Simulation summary

LAK on r²SCAN geometries gives an O atom (bonded to 1 In, 1 Ga and 1 Zn; 2.87 Å from the defect) at an O vacancy holding one H (charge +1; as H on metal; the missing O was bonded to 1 In and 2 Ga; nearest metals In at 2.0 Å, Ga at 2.7 Å, Ga at 2.9 Å, Zn at 3.2 Å and Zn at 3.3 Å) in amorphous InGaZnO₄ with a low mass density of 4.75 g cm⁻³ (remark: such values missed their lab check; a learned potential made the glass; includes a lasting rearrangement of the glass) a ¹⁷O QCC (C_Q) of 4.90 MHz.